UPt4Ge12 (Im-3): calculated and measured properties

Band gap: lab: 0 eV (filled skutterudite, a metal, no gap) | calculated: DFT (r2SCAN) 0.00 eV